[RPBE] Ir migration along the hcp Ru (10-11)[1-210] symmetric tilt GB (remark: the same calculation in r2SCAN missed its lab check): migration barrier of the pair of substitutional Ir and a vacancy on Ru sites (along [1-210]) = 1.79 eV, migration barrier of the pair of substitutional Ir and a vacancy on Ru sites (along [10-1-2]) = 2.49 eV
[harmonic transition-state theory on RPBE//rev-vdW-DF2] reaction SiH3CH3* → CH3* + SiH3* on Si-terminated IrSi(011) (axes b < a < c) precovered with 4.4 PF3 per nm², slab area 1.57 × 10⁻¹⁴ cm² per cell (remark: an adsorbed state may be short-lived): log10 of the backward rate constant in s⁻¹ (300 °C, per site at unit coverages) = -7.4
[binary-encounter-Bethe (BEB) theory on G0W0 levels//ωB97X-D3(BJ)] gaseous PtCl2(cod), name: dichloro(1,5-cyclooctadiene)platinum (remark: not checked against measurements): electron-impact ionization rate coefficient (Maxwellian electrons, kT = 2 eV) = 1.1e-15 m³/s, electron-impact ionization rate coefficient (Maxwellian electrons, kT = 3 eV) = 8.5e-15 m³/s, electron-impact ionization rate coefficient (Maxwellian electrons, kT = 5 eV) = 5.2e-14 m³/s, electron-impact ionization rate coefficient (Maxwellian electrons, kT = 10 eV) = 2.5e-13 m³/s
[transition-state theory with Eckart tunneling on PBE0-D3(BJ)//ωB97X-D3(BJ)] gas-phase abstraction reaction between Cu(acac)2 and chlorine atoms producing Cu(CH3C(O)CHC(CH2)O)(acac) plus HCl, acac: acetylacetonate (remark: not checked against measurements): log10 of the rate constant in cm³ molecule⁻¹ s⁻¹ (100 °C, high-pressure limit) = -9.4, log10 of the rate constant in cm³ molecule⁻¹ s⁻¹ (200 °C, high-pressure limit) = -9.4, log10 of the rate constant in cm³ molecule⁻¹ s⁻¹ (300 °C, high-pressure limit) = -9.4, log10 of the rate constant in cm³ molecule⁻¹ s⁻¹ (400 °C, high-pressure limit) = -9.4